Computed values

* LaYPt2 (No. 38): HISS cell volume per atom 23.8 Å3/atom